DFT results

Within GGA-PBEsol, Mn_Cu in chalcostibite CuSbS2 (1/8 substitution) is found to have a net μ_spin per cell of 4.073 Bohr magnetons and a largest on-site spin moment of 3.525 Bohr magnetons.
Within PBE+D4, a neutral Sb-on-As antisite (site 2 of 3) in Ga8PAs6Sb (Pmm2) (32-atom cell, from the pure elements) (remark: doubtful: it includes the strain energy of another functional's geometry) is found to have a formation energy E_f of 0.75 eV.
Hf_Zr (next to 3 C and 3 N) in rhombohedral Zr4CN3 (R-3m, No. 166) (1/16 substitution) was studied in GGA-PBE, where its DOS within ~0.4 eV of EF equals 0.275 states/eV per atom.
Within r²SCAN, the (10-10) surface of ScInF6 (R-3) (4.9 Å film) (remark: doubtful: the cells may differ in a second way, such as a distortion that only some of them made, so their differences needn't come from the stated change) is found to have a theoretical E_gap of 5.36 eV.
Within PBEsol+D3, neutral Li_i in tetragonal LiInO2 (P4/nmm, No. 129) (+1.5% biaxial strain in the (001) plane of the ordered structure, 32-atom supercell, referenced to the pure elements) (remark: doubtful: it includes the strain energy of another functional's geometry) is found to have a formation energy E_f of -1.47 eV.
Within r²SCAN, the (110) surface of zinc-blende NbN (F-43m) (6.7 Å film) is found to have a γ_surf of 0.74 J/m^2.
Within GGA-PBE, the (11-20) surface of Y2ClF (R3m) (3.7 Å film) is found to have a mean nearest-neighbor separation of 2.420 Å, a slab thickness d between the centres of the outermost atoms of 3.301 Å and a shortest interatomic distance of 2.156 Å.
A sheet of TaSnS3Se (Pm) (1 layer) was studied in optB88-vdW, where its DOS within ~0.2 eV of EF equals 0.350 states/eV per atom.
hexagonal Ca3Ag3As2P (P-62m, No. 189) was studied in PET-MAD-S 1.6 (machine-learned potential), where its elastic constant C44 equals 41.79 GPa, its highest Γ-point phonon frequency of the simulation cell equals 241.7 cm^-1, its energy relative to the composition-weighted average of CaAgAs and CaAgP in their P-62m forms equals 4.704 meV per atom, its ν_VRH equals 0.243, its longitudinal wave speed cL in a polycrystal equals 4.609 km/s and its polycrystalline shear wave velocity equals 2.684 km/s.
Within RPBE, an atomically thin sheet of ordered SiAs0.5P0.5 (remark: doubtful) is found to have an electron affinity of 3.74 eV.
cubic ordered Sr0.5Ca0.5TiO3 (Fm-3m, No. 225) was studied in SevenNet-0+D3(BJ) (machine-learned potential) (remark: doubtful: the cell and its end members may not have kept one structure), where its energy relative to the composition-weighted average of SrTiO3 and CaTiO3 in their Pm-3m forms equals 1.921 meV per atom.
P_Se (next to 2 Sc and 2 Zr) in orthorhombic Sc2ZrAs2Se2 (Pmmm, No. 47) (1/8 substitution) was studied in DFT-LDA, where its lattice constant a equals 5.299 Å, its cell length b equals 5.281 Å, its c equals 5.321 Å, its ⟨dNN⟩ (dopant site, 4-fold coordination) equals 2.587 Å and its relative change in mean atomic volume equals -0.383 %.
rhombohedral ordered Ge0.625Si0.375 (R3m, No. 160) was studied in GGA-PBEsol, where its lattice constant a equals 3.954 Å and its c equals 38.65 Å.
Within r²SCAN, Ga substituting for Si (next to 4 C) in Si2CGe (P3m1) (6.25% Ga) is found to have a lattice constant a of 3.458 Å, a c of 11.81 Å, a ⟨dNN⟩ (dopant site, 4-fold coordination) of 2.152 Å and a relative change in mean atomic volume of 0.258 %.
Measurements on HfO2 (phase not stated) find an electron affinity of 2.7 eV. Within HSE06@PBE, o-HfO2(100) surface (Pca2_1, No. 29) (10.4 Å thick film) is found to have an electron affinity of 2.43 eV.
tetragonal HfGeO4(100) surface (I-4m2, No. 119) (7.7 Å thick film) was studied in GGA-PBE, where its ionization potential (IP) equals 6.51 eV.
Within r²SCAN, MnP-type WP (Pnma, No. 62) is found to have an E_f of -0.39 eV per atom.
Within AM05, rhombohedral Lu2Zn17 (R-3m, No. 166) is found to have a DOS within ~0.4 eV of EF of 0.218 states/eV per atom.
Within DFT-LDA, rhombohedral ordered LiMg0.75Cd0.25 (R-3m, No. 166) is found to have a DOS within ~0.4 eV of EF of 0.370 states/eV per atom, a G_VRH of 19.18 GPa, a polycrystalline Young's modulus (Hill) of 47.97 GPa, an elastic constant C11 of 69.14 GPa, an elastic constant C12 of 16.30 GPa and an elastic constant C13 of 10.67 GPa.
Within PET-OMat-S (machine-learned potential), tetragonal Fe2TeO6(001) surface (P4_2/mnm, No. 136) (4.5 Å thick film) (remark: not the ground state) is found to have a γ_surf of 1.46 J/m^2.
Within r2SCAN+D3(BJ), NbW3S2Se6 (P3m1) is found to have a lattice constant a of 3.302 Å and a c of 25.61 Å.
Cd_Hg in potarite (PdHg) (1/16 substitution) was studied in PET-OMAD-S (machine-learned potential), where its substitution energy E_sub equals -0.36 eV.
Bi_Te in rhombohedral AgAlTe2 (R-3m, No. 166) (1/14 substitution) was studied in PBEsol+D3(BJ), where its DOS within ~0.4 eV of EF equals 0.376 states/eV per atom.
rhombohedral ordered Cd0.4Zn0.6S0.6Se0.4 (R3m, No. 160) was studied in GGA-PBEsol (remark: doubtful: it includes the strain energy of another functional's geometry), where its E_f equals -0.65 eV per atom.